Calculated properties

formula	case	method	remark	result
C$_{2}$H$_{5}$(ads) → CH$_{3}$CH(ads) + H(ads) on the Mo(321) surface	-	rev-vdW-DF2	not checked against measurements	energy of reaction with all species adsorbed separately -0.06 eV
bare TiN(100) slab	reaction [C2H6N]* + Ru(dmbd)(CO)3 → [C2H6N]Ru(dmbd)(CO)2* + CO (Ru(dmbd)(CO)3 = tricarbonyl(2,3-dimethylbutadiene)ruthenium) at a full inhibitor layer of bis(dimethylamino)dimethylsilane (bound by SiMe2(NMe2)2 → SiC4H12N* + C2H6N*; 1.1 per nm²), less one molecule per cell,, in-plane cell area 1.78 nm²	r2SCAN+rVV10	not checked against measurements	energy of the adsorbed products relative to the separated reactants 0.56 eV; reaction energy from the separated reactants to the separated products 0.85 eV
the reaction Ru(hfac)2* + O* → Ru(CF3C(O)CC(CF3)O)(hfac)* + OH* on Ru(0001)	hfac: hexafluoroacetylacetonate	optB88-vdW//rev-vdW-DF2	this method puts whole depositions too far uphill	energy of reaction with all species adsorbed separately 0.90 eV
reaction C2H2* → 2 CH* on Al-terminated θ-CuAl2(001)	-	rev-vdW-DF2	not checked against measurements	energy of reaction with all species adsorbed separately -0.80 eV
α-cristobalite SiO2(101) with 4.9 single silanols per nm²	reaction O-GaMe2* + O → O-GaMe(CH2)* + OH (hydrogen abstraction by a radical; following O-H* + GaMe3 → O-GaMe2* + CH4; the grafted Ga is bonded to one O and one OH of the surface), 1.63 nm² cell	rev-vdW-DF2//r2SCAN+rVV10	not checked against measurements	reaction energy from separated reactants to separated products -0.13 eV; E(adsorbed products before desorption) − E(separated reactants) -0.50 eV; energy required to desorb the gaseous product 0.38 eV
OH-terminated amorphous InGaZnO$_{4}$ (6.9 OH nm⁻²)	reaction [C6H5N]H* + Hf(NMe2)4 → [C6H5N]Hf(NMe2)3* + HNMe2 (Hf(NMe2)4 = tetrakis(dimethylamido)hafnium) at a full inhibitor layer of aniline (bound by aniline + OH* → C6H6N* + H2O; 4.3 per nm²), in-plane cell area 1.16 nm²	HSE06-D3(BJ)//r2SCAN+rVV10	not checked against measurements; one patch of a glass that a learned potential made; the slab has a lower form	reaction energy from the separated reactants to the separated products 2.27 eV
reaction AlI$_{2}$* + NiCl$_{2}$* → AlClI$_{2}$* + NiCl* on the Al/Ni-terminated NiAl(110) surface	-	optB88-vdW//rev-vdW-DF2	this method puts whole depositions too far uphill; a pose with a barely broken bond is lower	energy of reaction with all species adsorbed separately -0.16 eV
reaction Ti(cyclo[CCHCHCHCH])* → Ti* + cyclo[CCHCHCHCH]* on Si-terminated C54-TiSi2(111) precovered with 2.2 Ti(Cp) per nm²	slab cell with a surface area of 1.82 nm²	r2SCAN+rVV10//rev-vdW-DF2	this method puts whole depositions too far uphill; the program warned about an electronic state	energy of reaction with all species adsorbed separately 1.68 eV
surface reaction Al(CH$_{3}$)$_{3}$Cl(ads) + TaCl$_{4}$(ads) → Al(CH$_{3}$)$_{2}$Cl(ads) + Ta(CH$_{3}$)Cl$_{4}$(ads) on Al-terminated Al$_{3}$Ta(110)	-	rev-vdW-DF2	this method puts whole depositions too far uphill; the program warned about an electronic state	energy of reaction with all species adsorbed separately 0.18 eV
SiH* + * → H* + Si* on Ni(111), with * a surface site	-	RPBE//rev-vdW-DF2	not checked against measurements	energy of reaction with all species adsorbed separately -0.06 eV
*SiI$_{4}$ → *SiI$_{3}$ + *I on NbSi$_{2}$(10-12) (Si-terminated)	-	optB88-vdW//rev-vdW-DF2	not checked against measurements	energy of reaction with all species adsorbed separately -1.58 eV
OH-terminated amorphous HfO$_{2}$ (6.7 OH nm⁻²)	reaction O-H* + EtI → O-C2H5* + HI (EtI = iodoethane), in-plane cell area 1.19 nm²	rev-vdW-DF2//r2SCAN+rVV10	not checked against measurements; one patch of a glass that a learned potential made	energy of the adsorbed products relative to the separated reactants -0.11 eV; reaction energy from the separated reactants to the separated products 0.29 eV; gaseous product desorption energy 0.40 eV